First-principles data

| Formula | Case | Method | Remark | Initial-state O 1s core-level binding energy shift relative to the O average in the defect-free film [eV] | O 1s binding energy shift without final-state effects, relative to the same atom in the absence of the defect [eV] |
|---|---|---|---|---|---|
| InGaZnO$_{4}$ in the amorphous phase | O atom (of a hydroxyl; neighbours Ga at 1.96 Å (which has 5 O), Zn at 2.15 Å (5 O), In at 2.63 Å (4 O); H at 0.965 Å; 0.97 Å from the defect) at interstitial H (charge -1; as a hydroxyl; nearest metals Ga at 2.5 Å, Zn at 2.7 Å, In at 3.0 Å, In at 3.2 Å and Zn at 3.6 Å) | DFT-r2SCAN | not checked against measurements; a learned potential made the glass; metals trap two of the electrons, and in HSE06 such forms are almost never as stable as charge +1; includes a lasting rearrangement of the glass; without the cell's charged background, about 0.2 eV higher per unit of positive charge; with the core hole its sign may differ | 0.88 | 1.04 |